Computed values

compound & case & functional & remark & result \\
\hline
OH-terminated m-HfO$_{2}$($\bar{1}$11) (terminal OH: 2.3 nm⁻², bridging OH: 2.3 nm⁻²) & O atom (in C5H9O2; bonded to C, and to Hf of the surface; one of 2 alike) of reacted tBuCOOH (split into C5H9O2 (on Hf) and H (on O)), at a coverage of 0.76/nm² & r2SCAN ΔSCF on r2SCAN+rVV10 geometries & not checked against measurements; other products may be lower & core-level O 1s binding-energy shift (relative to O bonded to C in gaseous tBuCOOH) -0.74 eV; initial-state part of the O 1s shift (relative to O bonded to C in gaseous tBuCOOH) 0.94 eV; final-state (screening) part of the O 1s shift (relative to O bonded to C in gaseous tBuCOOH) -1.68 eV \\
Ru(0001) (clean surface) & O atom (in C3NiO3; bonded to C; O-C 1.17 Å; one of 2 alike) of the adsorbed product of the step Ni(CO)4 → Ni(CO)3* + CO*, at a coverage of 0.99/nm² & RPBE ΔSCF on r2SCAN+rVV10 geometries & not checked against measurements; the product may have lower forms & chemical shift of the oxygen 1s binding energy relative to oxygen bonded to carbon in Ni(CO)$_{4}$ vapour, corrected by adding the work function of the adsorbate-free surface -3.96 eV \\
amorphous In-Ga-Zn-O (In:Ga:Zn = 10:1:1) & O atom (neighbours Ga at 1.88 Å (which has 5 O), In at 2.18 Å (5 O), In at 2.31 Å (7 O); 2.91 Å from the defect) at an O vacancy holding two H (charge 0; as two H on metals; the missing O was bonded to 3 In and 1 Zn; nearest metals In at 2.1 Å, In at 2.2 Å, Zn at 2.3 Å, In at 3.1 Å and In at 3.2 Å) & LAK ΔSCF on r2SCAN geometries & not checked against measurements; a learned potential made the glass & O 1s binding energy relative to the average for oxygen in the defect-free film -0.70 eV \\
nitrided SiO2 on the polar faces of 4H-SiC & O atom (bonded to 1 H at 1.03 Å, 1 C at 1.57 Å and 1 Si at 1.79 Å; bonded to the added H; 0.7 Å into the amorphous SiO2 from the interface at the C face (000-1) of 4H-SiC) at interstitial H (charge +1; 0.8 Å into the amorphous SiO2 from the interface at the C face (000-1) of 4H-SiC) in a stack & PBEsol ΔSCF on HSE06 geometries & atoms' shifts narrowly missed their lab check; one small model of the interface & O 1s CLS vs. mean BE inside defect-free a-SiO$_{2}$ 2.35 eV; O 1s initial-state shift with respect to the average binding energy in the interior of the amorphous SiO$_{2}$ without the defect 3.47 eV; O 1s final-state shift, referenced to the mean peak position in the interior of the pristine amorphous SiO$_{2}$ -1.12 eV \\